Simulation summary

## F-type Sm2Si2O7
r2SCAN results
m_e* (21° from [100]): 0.53 m0
electron effective mass along an axis tilted 9 degrees from [101]: 0.55 m0
m_e* at 9° from b: 0.63 m0

## AgPt2S3 (P-3m1)
r2SCAN results
m_e* (∥ ab): 0.21 m0
effective electron mass in the c direction: 0.81 m0

## sodium cadmium cobalt oxide Na3Cd2CoO6 (#12)
r2SCAN+U results
electron effective mass along [010]: 4.2 m0
electron effective mass along the a axis: 7.8 m0
electron effective mass perpendicular to the ab plane: 28 m0

## MgFe11O18 (P1)
r2SCAN+U results
electron effective mass along an axis tilted 13 degrees from [10−1]: 3.1 m0
electron effective mass along an axis tilted 15 degrees from [111]: 8.0 m0
electron effective mass along an axis tilted 23 degrees from [1−10]: 21 m0

## ordered Ba1.5Sr0.5Sn (#72)
r2SCAN results
electron effective mass along the a axis: 0.11 m0
effective electron mass in the c direction: 0.14 m0
electron effective mass along [010]: 1.0 m0

## AlSiCN (#156)
r2SCAN results
m_e* (∥ ab): 0.47 m0
effective electron mass in the c direction: 0.46 m0

## EuMoO4Cl (#2)
r2SCAN results
electron effective mass along an axis tilted 10 degrees from [111]: 13 m0
electron effective mass along an axis tilted 4 degrees from [01−1]: 29 m0
m_e* at 15° from the (100) plane normal: 33 m0

## sodium neptunium chloride NaNp2Cl8 (#2)
r2SCAN+rVV10 results
m_e* at 3° from the (100) plane normal: 6.7 m0
electron effective mass at 2° from the c axis: 16 m0

## Cs3AsO4 (#62)
r2SCAN results
effective electron mass in the c direction: 0.45 m0
electron effective mass along [010]: 0.45 m0
electron effective mass along the a axis: 0.46 m0

## rubidium lithium plutonium oxide RbLiPuO3 (#11)
r2SCAN results
electron effective mass along [010]: 5.5 m0
electron effective mass along an axis tilted 12 degrees from [101]: 48 m0

## Ba3P14 (P21/c)
r2SCAN results
m_e* at 17° from the (100) plane normal: 0.65 m0
electron effective mass at 17° from the c axis: 0.96 m0
electron effective mass along [010]: 1.5 m0

## AgCdBr4 (P2/m)
r2SCAN+rVV10 results
electron effective mass along [010]: 1.8 m0
m_e* at 8° from the (100) plane normal: 22 m0
electron effective mass at 8° from the c axis: 48 m0

## C6H13Cl3CoN2 (#4)
r2SCAN+rVV10 results
electron effective mass along [010]: 29 m0
electron effective mass at 8° from the c axis: 48 m0

## cesium actinium fluoride CsAc2F7 (#65)
r2SCAN results
effective electron mass in the c direction: 0.55 m0
electron effective mass along the a axis: 0.55 m0
electron effective mass along [010]: 0.61 m0

## cesium sodium iron hydride Cs2NaFeH6 (#164)
r2SCAN results
m_e* (∥ ab): 4.4 m0
effective electron mass in the c direction: 30 m0

## K2Eu(CO3)2 (#166)
r2SCAN results
m_e* (∥ ab): 0.62 m0
effective electron mass in the c direction: 0.99 m0

## K2PdBrF3 (#38)
r2SCAN results
effective electron mass in the c direction: 0.65 m0
electron effective mass along [010]: 2.0 m0
electron effective mass along the a axis: 12 m0

## potassium magnesium nickel fluoride K3Mg2NiF9 (#164)
r2SCAN+U results
m_e* (∥ ab): 18 m0

## NaZn3F7 (C2/c)
r2SCAN results
electron effective mass along an axis tilted 12 degrees from [10−1]: 0.49 m0
electron effective mass along [010]: 0.52 m0
electron effective mass along an axis tilted 22 degrees from [101]: 0.55 m0

## CeNdO2Cl2 (#99)
r2SCAN+U results
m_e* (∥ ab): 1.5 m0
effective electron mass in the c direction: 5.1 m0

## Rb2PaBr4Cl2 (C2/m)
r2SCAN+rVV10 results
electron effective mass along [010]: 3.3 m0
electron effective mass along the a axis: 22 m0

## CsAgPu2S4 (Cmcm)
r2SCAN+rVV10 results
electron effective mass along the a axis: 4.1 m0
effective electron mass in the c direction: 8.7 m0
electron effective mass along [010]: 9.7 m0

## Ba2InO3Br (#129)
r2SCAN results
m_e* (∥ ab): 0.31 m0
effective electron mass in the c direction: 0.65 m0

## C7H10NO6P (#2)
r2SCAN+rVV10 results
electron effective mass along an axis tilted 24 degrees from [1−10]: 2.9 m0
electron effective mass along an axis tilted 16 degrees from [110]: 3.6 m0
m_e* at 8° from the ab-plane normal: 13 m0